| formula | symmetry | case | method | net moment [μB/atom] |
|---|---|---|---|---|
| CoSO4 | Cmcm | +2.4% biaxial strain in the (100) plane | DFT (r2SCAN) | 0.50 |